Calculated properties

Calculations on the (10-10) surface of NbNi3 (P63/mmc) (8.8 Å film) with LDA yield an electronic density of states near the Fermi level (within about 0.2 eV) of 0.529 states/eV per atom.

Calculations on Fe5CoNi4 (P4/m, #83) with r2SCAN+rVV10 yield an electronic density of states near the Fermi level (within about 0.2 eV) of 0.739 states/eV per atom, a spin polarisation in the vicinity of the Fermi level of -65.50 % and a highest spin magnetic moment among all atomic sites of 3.001 μB.